First-principles data

MoAl5 (C2/c), Sb substituting for Mo, 1 in 6 | PBEsol | substitution energy: 4.0 eV
ZrSc7Pt4Zn2 (C2/m), close pair | r2SCAN | density of states within about 0.4 eV of the Fermi level: 0.650 states/eV per atom | interaction energy of the pair (negative for attraction): 0.002 eV
La2Zn4GaAl3 (P-4m2), neutral Al-site vacancy (5-fold site), 30-atom cell, from the pure elements | PBEsol | defect formation energy: 1.6 eV
KBaSb (11-20) (P6_3/mmc), 11.9 Å film | HSE06 | calculated band gap: 0.6 eV
TiWCo3Pt3 (P-4m2) | r2SCAN | density of states within about 0.4 eV of the Fermi level: 0.636 states/eV per atom | spin polarisation near the Fermi level: -29.86 % | largest spin moment on one atom: 1.838 μB
PdZn3 (100) (I4/mmm), 5.7 Å film | HSE06 (remark: doubtful: it includes the strain energy of another functional's geometry) | surface energy: 1.2 J/m²
Cu3GeTe4 (I-42m), neutral He at an interstitial site, 32-atom cell | r2SCAN | largest shift of a host atom: 0.051 Å
Al (I4/mmm), Au substituting for Al, 1 in 36 | r2SCAN | density of states within about 0.4 eV of the Fermi level: 0.351 states/eV per atom
Mn4Rh8AlSi3 (Pm-3m) | PBEsol | density of states within about 0.4 eV of the Fermi level: 0.424 states/eV per atom | spin polarisation near the Fermi level: 7.92 % | largest spin moment on one atom: 3.608 μB | magnetocrystalline anisotropy (positive for an easy axis): 0.000 meV/atom | magnetocrystalline anisotropy per volume (positive for an easy axis): 0.000 MJ/m³ | orbital moment of the most magnetic element: 0.020 μB
BaZn2 (Imma), Sr substituting for Ba, 1 in 8 | r²SCAN+SOC (remark: doubtful: it includes the strain energy of another functional's geometry) | substitution energy: -0.1 eV
Sc4C2Bi (R-3m), Ge-on-Bi substitution, 1 in 4 | r2SCAN | lattice constant a: 3.377 Å | lattice constant c: 38.81 Å | mean distance from the doped site to its 12 nearest neighbours: 3.237 Å | change in volume per atom: -1.794 %
alpha-zinc orthovanadate, Ag-on-Zn substitution (site 2 of 2), 1 in 6 | r²SCAN+D3(BJ)-ATM | substitution energy: 3.8 eV
ZnCdTaN3 (C2/m) | r2SCAN (remark: doubtful: the cell and its end members may not have kept one structure) | energy of mixing from Cd2TaN3 and Zn2TaN3 in the C2/m structure: 8.579 meV/atom
Mg5PdIn2 (I4/mmm) | r2SCAN (remark: doubtful) | energy of mixing from Pd3In and Mg3In in the Pm-3m structure: -50.62 meV/atom
Mg2RhAl4Ge2 (C2/m), Zn-on-Al substitution, 1 in 16 | PBEsol | substitution energy: 0.2 eV
Al2Ga3NP4 (C2) | LDA (remark: doubtful: it includes the strain energy of another functional's geometry) | energy of formation: -0.5 eV per atom
CoPbO6At (P312), neutral O vacancy, 27-atom cell | r2SCAN | mean outward shift of the defect site's first shell of neighbours: 0.005 Å | largest shift of a host atom: 0.302 Å
MnPt7Ge2Bi2 (I4/mmm) | HSE06 | largest spin moment on one atom: 4.345 μB
Pt3Ni2CuAl9 (P3m1), Au-on-Pt substitution (site 1 of 3), 1 in 9 | r2SCAN | density of states within about 0.4 eV of the Fermi level: 0.188 states/eV per atom
Nb2CN (110) (Cmc2_1), 12.4 Å film | LDA | density of states within about 0.2 eV of the Fermi level: 0.529 states/eV per atom
tau-manganese aluminum, vanadium-on-Al substitution, 1 in 16 | r2SCAN (remark: doubtful) | lattice constant a: 2.734 Å | lattice constant c: 3.582 Å | mean distance from the doped site to its 12 nearest neighbours: 2.664 Å | change in volume per atom: -0.073 %
Ca2La3Sn3 (P6_3/mcm) | r2SCAN | lattice constant a: 9.460 Å | lattice constant c: 6.933 Å
TiPt5 (100) (Cmmm), 9.7 Å film | TM (remark: doubtful: it includes the strain energy of another functional's geometry) | surface energy: 2.7 J/m²
Ir5Pt (100) (Cmmm), 3.8 Å film | PBEsol | density of states within about 0.2 eV of the Fermi level: 1.762 states/eV per atom
Ti2Nb3Ru5 (C2/m) | SevenNet-l3i5 (machine-learned potential) (remark: without LO-TO splitting) | top optical phonon: 196 cm⁻¹
Hf2Co5B4 (Fmmm), Au substituting for Co (site 1 of 3), 1 in 15 | HSE06 | substitution energy: 2.5 eV
indium monosulfide (R-3m), nanosheet, 3 layers | r²SCAN+D3(BJ)-ATM+SOC | ionization potential: 6.2 eV
Nb2Cr (I4/mmm), neutral H interstitial, 27-atom cell | r²SCAN+rVV10 | density of states within about 0.4 eV of the Fermi level: 0.971 states/eV per atom
Sc5Cu5O13 (P1), Y-on-Sc substitution (site 3 of 5), 20% Y | LDA (remark: doubtful) | net spin moment of the cell: 0.118 μB | largest spin moment on one atom: 0.054 μB
Si8Ge5CSn2 (Pm) | SCAN+rVV10 (remark: doubtful: it includes the strain energy of another functional's geometry) | energy of formation: 0.2 eV per atom
Na3Cu2SbO6 (C2/m) | PBEsol (remark: not the ground state) | largest spin moment on one atom: 0.595 μB
potassium ferrite (I-42d) | PBEsol+DMFT | largest lasting moment of a d shell in the paramagnet: 4.639 μB | largest instantaneous moment of a d shell: 4.672 μB